1. tetragonal NaPa(AsO4)2 [No. 119]: HSE06 calculated Eg (direct) 4.74 eV, calculated band-gap energy (incl. SOC) 4.50 eV, calculated direct band gap with SOC 4.58 eV
2. tetragonal Tl2AmP4O12 [No. 82]: HSE06 calculated Eg (direct) 1.36 eV
3. triclinic C17H11N3 [No. 2]: r²SCAN+rVV10 calculated Eg (direct) 2.18 eV
4. rhombohedral CdO [No. 160]: HSE06 calculated Eg (direct) 1.06 eV, calculated band-gap energy (incl. SOC) 1.04 eV, calculated direct band gap with SOC 1.04 eV [expt.: CdO (Fm-3m): smallest direct gap = 2.22 eV (polycrystal, optical, degenerate n-type, annealed at 800 C, Burstein-shifted, photocurrent spectroscopy); CdO (phase not stated): optical gap = 2.1 eV (table mostly from optical gaps)]
5. CrSn(BO3)2 [P-1]: r²SCAN+U calculated Eg (direct) 1.63 eV, calculated band-gap energy (incl. SOC) 1.58 eV
6. Tl2Cr2TaSe6 [C2/m]: HSE06 calculated Eg (direct) 0.47 eV
7. monoclinic LiMg2ScS4 [No. 10]: HSE06 calculated Eg (direct) 2.40 eV, calculated band-gap energy (incl. SOC) 2.38 eV
8. monoclinic HfZrCo2Sb2 [No. 6]: HSE06 calculated Eg (direct) 1.51 eV, calculated band-gap energy (incl. SOC) 1.51 eV, calculated direct band gap with SOC 1.51 eV
9. cubic LiCa2CuH6 [No. 225]: HSE06 calculated Eg (direct) 1.01 eV, calculated band-gap energy (incl. SOC) 1.01 eV
10. monoclinic (H3O)UVO6 [No. 14]: HSE06 calculated Eg (direct) 3.92 eV, calculated band-gap energy (incl. SOC) 3.69 eV, calculated direct band gap with SOC 3.69 eV
11. monoclinic KCuCoCl5 [No. 15]: HSE06 calculated Eg (direct) 2.26 eV
12. Ba2Mg12Si7 [P-3]: HSE06 calculated Eg (direct) 0.62 eV, calculated band-gap energy (incl. SOC) 0.44 eV
13. tetragonal Ra2SrSc2O6 [No. 139]: HSE06 calculated Eg (direct) 4.03 eV, calculated band-gap energy (incl. SOC) 4.03 eV, calculated direct band gap with SOC 4.03 eV
14. Ba2SrNpS6 [P21/c]: r²SCAN+rVV10 calculated Eg (direct) 1.28 eV, calculated band-gap energy (incl. SOC) 1.18 eV
15. triclinic C11H9BrCl2O2 [No. 2]: HSE06 calculated Eg (direct) 3.56 eV, calculated band-gap energy (incl. SOC) 3.51 eV
16. La4AsP2N [Cmcm]: HSE06 calculated Eg (direct) 0.55 eV, calculated band-gap energy (incl. SOC) 0.37 eV
17. tetragonal Zr3Ni4Bi2Sb2 [No. 121]: r2SCAN calculated Eg (direct) 1.05 eV, calculated band-gap energy (incl. SOC) 0.66 eV
18. rhombohedral Na2Hg(CO3)2 [No. 148]: HSE06 calculated Eg (direct) 3.98 eV, calculated band-gap energy (incl. SOC) 3.37 eV, calculated direct band gap with SOC 3.90 eV
19. Ca3CePu2N6 [C2/m]: HSE06 calculated Eg (direct) 1.34 eV
20. triclinic KVBr4 [No. 2]: HSE06 calculated Eg (direct) 2.46 eV
21. monoclinic Sr2HfVO6 [No. 12]: r²SCAN+U calculated Eg (direct) 0.95 eV, calculated band-gap energy (incl. SOC) 0.91 eV
22. C4H6ClN3O5 [Pca21]: r²SCAN+rVV10 calculated Eg (direct) 3.87 eV
23. tetragonal Rb4NaCuO2Se [No. 123]: HSE06 calculated Eg (direct) 2.30 eV, calculated band-gap energy (incl. SOC) 2.25 eV
24. orthorhombic Li3AtCl2 [No. 44]: HSE06 calculated Eg (direct) 4.26 eV, calculated band-gap energy (incl. SOC) 3.73 eV, calculated direct band gap with SOC 3.73 eV
25. monoclinic BaCaVO(PO4)2 [No. 14]: HSE06 calculated Eg (direct) 4.03 eV
26. orthorhombic CsK2AlAs2 [No. 72]: HSE06 calculated Eg (direct) 1.14 eV, calculated band-gap energy (incl. SOC) 1.14 eV
27. monoclinic C6H15NO8 [No. 4]: HSE06 calculated Eg (direct) 6.47 eV, calculated band-gap energy (incl. SOC) 6.35 eV
28. Li2AgAsO4 [I-42m]: r2SCAN calculated Eg (direct) 2.75 eV
29. Ba3Tm2ReO9 [P-3m1]: HSE06 (remark: 4f levels left out) calculated Eg (direct) 1.40 eV
30. Rb4N2Cl3 [C2/c]: HSE06 calculated Eg (direct) 1.87 eV
31. K10Se4S [I4/m]: HSE06 calculated Eg (direct) 3.12 eV, calculated band-gap energy (incl. SOC) 3.02 eV
32. monoclinic ZrNF [No. 14]: GW (G₀W₀@r²SCAN) calculated Eg (direct) 3.99 eV, VBM quasiparticle weight Z 0.77, quasiparticle weight at the conduction band minimum 0.80, calculated band-gap energy (incl. SOC) 3.53 eV, calculated direct band gap with SOC 3.99 eV